DFT results

Q: What does DFT (LDA) give for In3GaSbP3 (R3m)?
A: The cell volume per atom is 25.5 Å³ per atom.

Task: estimate the rSCAN result for Rb3TlGa4Se4Te4 (C222) (remark: doubtful: it includes the strain energy of another functional's geometry).
Answer: formation energy from the elements -0.84 eV/atom

Task: estimate the DFT-PBEsol result for MgZnHF3 (Cmcm).
Answer: Debye temperature from elastic constants 478.1 K

Q: What does PET-OMat-S (machine-learned potential) give for the (100) surface of YSc2InN4 (I-4m2) (11.6 Å film)?
A: The surface energy σ is 0.89 J/m^2.